First-principles data

[harmonic transition-state theory on rev-vdW-DF2] reaction W(Cp)* → W* + (Cp)* on W(110) (remark: this method missed its lab check on barriers; no saddle, and the path may rise further): log10(k_f/s⁻¹) at 200 °C = 11.3, log10(k_f/s⁻¹) at 300 °C = 11.3, log10(k_f/s⁻¹) at 400 °C = 11.3, log10 of the reverse reaction rate per site in s⁻¹ at unit coverages and 300 °C = 11.0
[harmonic transition-state theory on rev-vdW-DF2] dissociation of adsorbed CH into adsorbed C and H atoms on the Al/Sc-terminated Al3Sc(111) surface (remark: this method missed its lab check on barriers): log10(k_f/s⁻¹) at 200 °C = -0.8, log10(k_f/s⁻¹) at 300 °C = 1.7, log10(k_f/s⁻¹) at 400 °C = 3.4
[harmonic transition-state theory on RPBE//rev-vdW-DF2] the reaction SiCl* + H* → HCl* + Si* on Cu(111) (remark: only an estimate, as no saddle converged): log10 of the forward rate constant in site⁻¹ s⁻¹ at 200 °C and unit coverages = -3.7, log10 of the forward rate constant in site⁻¹ s⁻¹ at 300 °C and unit coverages = -0.7, log10 of the forward rate constant in site⁻¹ s⁻¹ at 400 °C and unit coverages = 1.4, log10 of the reverse reaction rate per site in s⁻¹ at unit coverages and 300 °C = 9.4
[harmonic transition-state theory on RPBE//rev-vdW-DF2] the reaction RhCl* → Rh* + Cl* on Rh(111): log10(k_f/s⁻¹) at 200 °C = 9.2, log10(k_f/s⁻¹) at 300 °C = 9.7, log10(k_f/s⁻¹) at 400 °C = 10.2, log10 of the reverse reaction rate per site in s⁻¹ at unit coverages and 300 °C = 10.7
[harmonic transition-state theory on optB88-vdW//rev-vdW-DF2] dissociation of adsorbed CH4 into adsorbed CH3 and H on Ir(211) (remark: the same calculation in rev-vdW-DF2 missed its lab check on barriers): log10(k_f/s⁻¹) at 200 °C = 9.8, log10(k_f/s⁻¹) at 300 °C = 10.1, log10(k_f/s⁻¹) at 400 °C = 10.4, log10 of the reverse reaction rate per site in s⁻¹ at unit coverages and 300 °C = 4.8, log10 of the fraction of gas-phase collisions with the surface that lead to reaction at 300 °C = -1.7
[harmonic transition-state theory on rev-vdW-DF2] SiCl* → Cl* + Si* on Si-terminated IrSi(011) (b < a < c setting) (remark: this method missed its lab check on barriers; the saddle is mainly another motion than the bond's breaking): log10(k_f/s⁻¹) at 200 °C = 8.2, log10(k_f/s⁻¹) at 300 °C = 9.0, log10(k_f/s⁻¹) at 400 °C = 9.5, log10 of the reverse reaction rate per site in s⁻¹ at unit coverages and 300 °C = 7.0
[harmonic transition-state theory on RPBE//rev-vdW-DF2] elementary step CH3CNCH2* + * → CH2CNCH2* + H* on θ-CuAl2(001) with Al termination: log10(k_f/s⁻¹) at 200 °C = 0.4, log10(k_f/s⁻¹) at 300 °C = 2.5, log10(k_f/s⁻¹) at 400 °C = 4.0
[harmonic transition-state theory on optB88-vdW//rev-vdW-DF2] reaction SiC* → C* + Si* on Si-terminated MnP-type RhSi(011) (axes b < a < c) (remark: the same calculation in rev-vdW-DF2 missed its lab check on barriers; the surface itself rearranges): log10(k_f/s⁻¹) at 200 °C = 8.6, log10(k_f/s⁻¹) at 300 °C = 9.4, log10(k_f/s⁻¹) at 400 °C = 9.9
[harmonic transition-state theory on r²SCAN+rVV10//rev-vdW-DF2] MoOI3(ads) → MoI3(ads) + O(ads) on Si-terminated Mo3Si(110) (remark: the same calculation in rev-vdW-DF2 missed its lab check on barriers): log10(k_f/s⁻¹) at 200 °C = 4.6, log10(k_f/s⁻¹) at 300 °C = 6.1, log10(k_f/s⁻¹) at 400 °C = 7.2, log10 of the reverse reaction rate per site in s⁻¹ at unit coverages and 300 °C = 5.2
[harmonic transition-state theory on rev-vdW-DF2] elementary step SiHN(C(CH3)(NCH(CH3)2))(CH(CH3)2)* → SiH* + iPr-AMD* over Co(0001), iPr-amd: N,N'-diisopropylacetamidinate (remark: this method missed its lab check on barriers): log10(k_f/s⁻¹) at 200 °C = 9.2, log10(k_f/s⁻¹) at 300 °C = 9.7, log10(k_f/s⁻¹) at 400 °C = 10.1, log10 of the reverse reaction rate per site in s⁻¹ at unit coverages and 300 °C = 8.5
[harmonic transition-state theory on RPBE//rev-vdW-DF2] elementary step SiH3CH2CHCH2* → CH2CHCH2* + SiH3* on Ni-terminated δ-phase Ni2Si(100) (b < a < c setting) (remark: the barrier may be too low, as DFT didn't follow the whole path; it probably has a faster way to split): log10(k_f/s⁻¹) at 200 °C = -0.7, log10(k_f/s⁻¹) at 300 °C = 1.7, log10(k_f/s⁻¹) at 400 °C = 3.5, log10 of the reverse reaction rate per site in s⁻¹ at unit coverages and 300 °C = 0.2, log10 of the fraction of gas-phase collisions with the surface that lead to reaction at 300 °C = -3.4
[harmonic transition-state theory on optB88-vdW//rev-vdW-DF2] Si3H8* → SiH3SiH2SiH2* + H* on the Si-terminated tetragonal MoSi2(112) surface (remark: the same calculation in rev-vdW-DF2 missed its lab check on barriers): log10(k_f/s⁻¹) at 200 °C = 8.3, log10(k_f/s⁻¹) at 300 °C = 8.8, log10(k_f/s⁻¹) at 400 °C = 9.2, log10 of the reverse reaction rate per site in s⁻¹ at unit coverages and 300 °C = -0.3, log10 of the fraction of gas-phase collisions with the surface that lead to reaction at 300 °C = -2.3
[harmonic transition-state theory on RPBE//rev-vdW-DF2] SiI* dissociation to I* + Si* over Si-terminated NiSi2(111) (remark: the saddle is mainly another motion than the bond's breaking): log10(k_f/s⁻¹) at 200 °C = 8.4, log10(k_f/s⁻¹) at 300 °C = 9.1, log10(k_f/s⁻¹) at 400 °C = 9.6, log10 of the reverse reaction rate per site in s⁻¹ at unit coverages and 300 °C = 5.2
[harmonic transition-state theory on optB88-vdW//rev-vdW-DF2] CH2OH(ads) → CHOH(ads) + H(ads) on Si-terminated NbSi2(10-12) (remark: the same calculation in rev-vdW-DF2 missed its lab check on barriers): log10(k_f/s⁻¹) at 200 °C = 2.2, log10(k_f/s⁻¹) at 300 °C = 4.2, log10(k_f/s⁻¹) at 400 °C = 5.6
[harmonic transition-state theory on RPBE//rev-vdW-DF2] the reaction CH3NH2* → CH3NH* + H* on Ru/Si-terminated CsCl-type RuSi(110): log10(k_f/s⁻¹) at 200 °C = 1.4, log10(k_f/s⁻¹) at 300 °C = 3.4, log10(k_f/s⁻¹) at 400 °C = 4.9, log10 of the reverse reaction rate per site in s⁻¹ at unit coverages and 300 °C = 7.6, log10 of the fraction of gas-phase collisions with the surface that lead to reaction at 300 °C = -9.6
[harmonic transition-state theory on r²SCAN+rVV10//rev-vdW-DF2] TaNF3(ads) → TaNF2(ads) + F(ads) on ε-TaN(10-11) (N termination) (remark: the same calculation in rev-vdW-DF2 missed its lab check on barriers): log10(k_f/s⁻¹) at 200 °C = 6.5, log10(k_f/s⁻¹) at 300 °C = 7.6, log10(k_f/s⁻¹) at 400 °C = 8.4, log10 of the reverse reaction rate per site in s⁻¹ at unit coverages and 300 °C = 3.0